{"compound": "amorphous indium zinc oxide with an atomic In:Zn ratio of 1:5", "system": "O atom (of a hydroxyl; neighbours Zn at 2.04 Å (which has 4 O), Zn at 2.13 Å (4 O), Zn at 2.17 Å (5 O); H at 0.975 Å; 0.97 Å from the defect) at interstitial H (charge +1; as a hydroxyl; nearest metals Zn at 2.4 Å, Zn at 2.4 Å, Zn at 2.5 Å, Zn at 2.8 Å and Zn at 2.8 Å), spectral broadening 1 eV, measured ZnO peak used as the energy calibration standard", "method": "r2SCAN with a full core hole", "remark": "not checked against measurements; a learned potential made the glass", "O K-edge σ_abs at peak 1 of 3 [Mb]": 1.51, "σ_peak (O K-edge, 2nd of 3 peaks) [Mb]": 0.95, "maximum cross-section of the 3rd of 3 peaks in the O K-edge absorption spectrum [Mb]": 0.52}
{"compound": "an As vacancy with added N near the interface of Al2O3 on As-terminated GaAs(001)", "system": "0.7 Å into the GaAs from interface 1, the upper As-terminated (001) face of GaAs against Al2O3", "method": "TASK", "remark": "one site in one model; one charge is only metastable; the same calculation in HSE06 missed its lab check", "thermodynamic charge transition level ε(+1/0) referenced to the GaAs valence band maximum [eV]": -0.17}
{"compound": "aluminum nitride", "system": "N–Y defect pair (N_{i}–Y_{Al}), charge +2, spin 1/2, about C1 symmetry, nucleus: N with 4 Al at 1.86 to 1.89 Å, 2.69 Å from the atom with the most spin", "method": "r2SCAN on HSE06 geometries", "¹⁴N quadrupole coupling constant e²qQ/h [MHz]": 0.32, "Voronoi atomic spin population ρ [electrons]": 0.055}
{"compound": "adsorbed H2 reacting with adsorbed Cl to give adsorbed HCl plus adsorbed H on the Al/Co-terminated (110) surface of CoAl precovered with 7.7 Cl per nm²", "system": "simulation cell of 0.91 nm² in the surface plane", "method": "harmonic transition-state theory on RPBE//rev-vdW-DF2", "remark": "it may split as it lands; DFT didn't follow the whole path", "log10 of the forward rate constant in site⁻¹ s⁻¹ at 200 °C and unit coverages": -0.2, "log10 of the forward rate constant in site⁻¹ s⁻¹ at 300 °C and unit coverages": 1.6, "log10 of the forward rate constant in site⁻¹ s⁻¹ at 400 °C and unit coverages": 2.8}
{"compound": "silicon", "space_group": "Fd-3m", "system": "substitutional Ta on the Si site at the 90° Shockley partial dislocation, Burgers vector 1/6⟨112⟩, line along ⟨110⟩, glide plane (111), core structure: glide set, with the single-period reconstruction, one defect per 15.4 Å of line", "method": "HSE06 on r2SCAN geometries", "remark": "the same calculation in r2SCAN missed its lab check; the clean core has a lower form, which was corrected for", "binding energy to the dislocation (positive = attractive) at a Fermi level 0.1 eV above the VBM [eV]": 1.74, "binding energy to the dislocation (positive = attractive) at a Fermi level 0.98 eV above the VBM [eV]": 1.92}
{"compound": "clean monoclinic HfO2(001) surface", "system": "surface Hf atom (bonded to 5 O, and to 3 F of the adsorbate; 1.1 Å below the adsorbate-free surface's top heavy atom) beside intact adsorbed WF6, 0.95 nm⁻² coverage", "method": "r2SCAN ΔSCF on r2SCAN+rVV10 geometries", "remark": "its lab check passed, but had no case like this; the surface is metastable, as it has a lower form; its calibration, in a metal, may not carry over; at best metastable, as a reacted form is lower; a bond of the surface opens; less sure for a transition metal in a compound", "Hf 4f7/2 binding energy (referenced to the vacuum level of the adsorbate-free surface, calibrated to one measured line) [eV]": 22.71}
{"compound": "molybdenum monocarbide", "space_group": "P-6m2", "system": "Pt diffusing by the vacancy mechanism, C-site substitutional–vacancy pair, vacancy also on the C site", "method": "DFT-r2SCAN", "remark": "this method missed its lab check; an upper bound", "activation energy of diffusion at a fixed vacancy concentration [eV]": 2.23}
{"compound": "ZnO(10-10) (wurtzite, clean surface)", "system": "F atom (bonded to 3 Zn of the surface) of the adsorbed product of the step WF5* → WF4* + F* (earlier: WF6 dissociates at its bond to F), 0.75 nm⁻² coverage", "method": "HSE06 ΔSCF on r2SCAN+rVV10 geometries", "remark": "its lab check passed, but had no case like this; the product may have lower forms", "F 1s binding energy (referenced to the vacuum level of the adsorbate-free surface, calibrated to one measured line) [eV]": 690.12}
{"compound": "α-cristobalite SiO2(101) with a single-silanol surface concentration of 4.9 × 10¹⁴ cm⁻²", "system": "reaction O-SiH(NMe2)2* + MeOH → O-SiH(NMe2)(OMe)* + HNMe2 (co-reactant's ligand exchange; following O-H* + SiH(NMe2)3 → O-SiH(NMe2)2* + HNMe2; the grafted Si is bonded to one O of the surface), periodic cell with a 1.63 nm² cross section", "method": "r2SCAN+rVV10", "remark": "this method missed its lab check on barriers", "ΔE‡ relative to the adsorbed reactants [eV]": 0.80, "barrier height measured from the separated reactants [eV]": 0.00, "reverse energy barrier from the product state before desorption [eV]": 0.85}
{"compound": "amorphous In-Ga-Zn oxide (In:Ga:Zn = 3:2:1)", "system": "O atom (bonded to 1 In and 2 Ga; 2.96 Å from the defect) at interstitial H (charge -1; as a hydroxyl; nearest metals Ga at 2.6 Å, Ga at 2.6 Å, In at 2.6 Å, Ga at 2.6 Å and In at 2.7 Å)", "method": "LAK on r2SCAN geometries", "remark": "such values missed their lab check; a learned potential made the glass; it may ionize in a larger cell; metals trap two of the electrons, and in HSE06 such forms are almost never as stable as charge +1", "¹⁷O QCC (C_Q) [MHz]": 5.28}
{"compound": "gaseous BH(iPr)2", "system": "name: diisopropylborane", "method": "ωB97M-V//ωB97X-D3(BJ)", "C 2p weight in the hole orbital created by vertical ionization [%]": 62, "B 2p weight in the hole orbital created by vertical ionization [%]": 20, "H 1s weight in the hole orbital created by vertical ionization [%]": 14, "root-mean-square radius of the orbital emptied on vertical ionisation [Å]": 2.1}
{"compound": "S-substituted AlP (F-43m, P-site dopant fraction 6.25%, dopant concentration 1.5×10²¹ cm⁻³)", "system": "non-SOC calculation, ordered array of neutral impurities, host at its undoped r2SCAN lattice constants", "method": "TASK on r2SCAN geometries", "remark": "not checked against measurements", "number of conduction electrons per impurity atom": 1}